Computed values

compound; space group; theory; hole eff. mass (directional harmonic avg.) [mₑ]
La4SnPbO10; P2/m; r2SCAN+D3(BJ); 1.862